Computed values

compound & system & functional & remark & result \\
\hline
the reaction N2H4* → 2 NH2* on Mo(110) precovered with 1.7 (Cp) per nm² & 1.75 nm² cell & RPBE//rev-vdW-DF2 & any barrier to entering the layer is left out & apparent activation barrier, referenced to the gas-phase reactant -0.27 eV \\
H loss from SiH$_{4}$* to give SiH$_{3}$* and H* on the Si-terminated (112) facet of tetragonal-phase MoSi$_{2}$ already carrying 14.5 F adatoms per nm² & 1.24 nm² cell & rev-vdW-DF2 & this method missed its lab check on clean surfaces' barriers; the layer has a lower arrangement that the search missed; the barrier may be too high, as the path starts above the reactants' lowest state; the saddle has no imaginary mode on a rigid slab; the surface itself rearranges; the layer rearranges into a higher form than its reference, and a lower one may exist; may include a further rebuilding of the surface & apparent activation barrier, referenced to the gas-phase reactant 0.87 eV; change in apparent activation energy relative to the clean surface, both measured from the gas phase 0.63 eV \\
the reaction Ir(cod)(Cp)* → Ir(cyclo[CCHCHCHCH])(cod)* + H* on Ir(111) & cod: 1,5-cyclooctadiene & RPBE//rev-vdW-DF2 & the barrier may be too low, as DFT didn't follow the whole path & apparent activation barrier, referenced to the gas-phase reactant 0.54 eV \\
Rh(CH$_{2}$CHCH$_{2}$)$_{3}$* dissociation to Rh(CH$_{2}$CHCH$_{2}$)$_{2}$(CH$_{2}$CHCH)* + H* at the (111) surface of rhodium & - & RPBE//rev-vdW-DF2 & it probably has a faster way to split & apparent activation barrier, referenced to the gas-phase reactant 1.05 eV \\
reaction Ru(EtCp)(dmpd)* → Ru(EtCp)* + dmpd* on Ru(0001) & dmpd: 2,4-dimethylpentadienyl & RPBE//rev-vdW-DF2 & only an estimate, as no saddle converged & apparent activation barrier, referenced to the gas-phase reactant 1.51 eV \\
TiF$_{4}$(ads) → TiF$_{3}$(ads) + F(ads) on TiSi$_{2}$(111) (C54 phase, Si termination, Ti precoverage 17.6 nm⁻²) & 1.36 nm² cell & r2SCAN+rVV10//rev-vdW-DF2 & the same calculation in rev-vdW-DF2 missed its lab check on clean surfaces' barriers; the saddle has no imaginary mode on a rigid slab & apparent activation barrier, referenced to the gas-phase reactant -4.82 eV \\